Compound & System & Functional & Remark & Result \\
\hline
near-interface Ga dangling bond (3 × N back bonds) with SH added, SiO$_{2}$ on polar Al$_{0.25}$Ga$_{0.75}$N faces & in Al$_{0.25}$Ga$_{0.75}$N, 0.6 Å from the metal-polar Al$_{0.25}$Ga$_{0.75}$N(0001)/SiO$_{2}$ interface (no. 1) & HISS & one site in one model; a lower structure may be missing; the passivant also bonds to other atoms; the passivant doesn't stay bonded at the defect; the defect moves or rebonds away from this site; a nearby site is lower; a lower state of another sort isn't counted; its depth differs with its charge; the same calculation in HSE06 missed its lab check & E$_{t}$ − E$_{v}$ (+1/0), Al$_{0.25}$Ga$_{0.75}$N 1.64 eV \\
N vacancy in the near-interface region of Si$_{3}$N$_{4}$ on polar-face Al$_{0.25}$Ga$_{0.75}$N & 3.9 Å into the Al$_{0.25}$Ga$_{0.75}$N from interface 1, the metal face, (0001), of Al$_{0.25}$Ga$_{0.75}$N against Si$_{3}$N$_{4}$, site bonded to 4 Ga & HISS & one site in one model; a metastable level in HSE06; the same calculation in HSE06 missed its lab check & E$_{t}$ − E$_{v}$ (+3/+2), Al$_{0.25}$Ga$_{0.75}$N 1.10 eV; E$_{t}$ − E$_{v}$ (+2/+1), Al$_{0.25}$Ga$_{0.75}$N 1.02 eV \\
V_Al defect in the interface region of Al$_{2}$O$_{3}$ on Al$_{0.25}$Ga$_{0.75}$N(0001) & 0.8 Å into Al$_{0.25}$Ga$_{0.75}$N from interface 1, Ga-polarity (0001) face of Al$_{0.25}$Ga$_{0.75}$N touching Al$_{2}$O$_{3}$, 3 bonds to N and 1 to O & HISS & one site in one model; a metastable level in HSE06; includes a wider rearrangement of the stack; not converged with the cell's size; a broken-symmetry spin state; the same calculation in HSE06 missed its lab check & E$_{t}$ − E$_{v}$ (+1/0), Al$_{0.25}$Ga$_{0.75}$N 2.68 eV \\